First-principles data

compound  system  method  remark  result
ruthenium (0001) with 100% of its fcc hollows filled by adsorbed H  reaction MoF6 → MoF5* + F*, at a gas pressure of 10 Pa, in a 1.01 nm² simulation cell  transition-state theory on optB88-vdW//r2SCAN+rVV10  r2SCAN+rVV10 missed its lab check on sticking probabilities; a structure isn't fully relaxed; another reaction may be faster; the saddle may be that of another motion  Arrhenius activation energy at 250 °C, relative to the adsorbed state 1.66 eV; lg(k/s⁻¹) for the reaction starting from the adsorbed state, 250 °C -2.7; lg(rf / s⁻¹) per site, reverse reaction excluded, T = 250 °C -8.6
pristine W(110)  reaction Hf(NMe2)4 → C8H23HfN4* + H* (by C-H scission; Hf(NMe2)4 = tetrakis(dimethylamido)hafnium) at a full inhibitor layer of phenol (bound by phenol → C6H5O* + ½ H2; 2.7 per nm²), less one molecule per cell,, cell footprint 1.48 nm²  r2SCAN+rVV10  not checked against measurements; an unconfirmed saddle; its electronic state is in doubt  barrier height measured from the adsorbed state 0.65 eV
amorphous MoO3 with 4.1 OH per nm² (a model of molybdenum's native oxide)  reaction C5H5N* + H2O → C5H5NO + 2 H* at a full inhibitor layer of pyridine (bound by pyridine → C5H4N* + H*; 2.0 per nm²), 1.46 nm² cell  optB88-vdW//r2SCAN+rVV10  r2SCAN+rVV10 missed its lab check on layers' densities and losses; one patch of a glass that a learned potential made  reaction energy from the separated reactants to the separated products, with the surface annealed 0.84 eV
clean TiN(100)  reaction Ru(tmm)(CO)3 → Ru(tmm)(CO)2* + CO* (Ru(tmm)(CO)3 = tricarbonyl(trimethylenemethane)ruthenium) at a full inhibitor layer of acetone (bound by acetone → C3H5O* + ½ H2; 3.4 per nm²), cell footprint 1.78 nm²  r2SCAN+rVV10  not checked against measurements; its electronic state is in doubt; other bonds change too  ΔE, separated reactants → adsorbed products 0.51 eV